Simulation summary

crystal	space group	system	theory	result
Cd4HgZnTe6	#8	neutral H(i) defect, 36-atom supercell	r2SCAN	displacement d_max of the most displaced host atom 0.514 Å
BaZn2Al	#160	(11-20) surface plane, 8.7-Å-thick slab	r2SCAN	surface energy 0.6 J/m²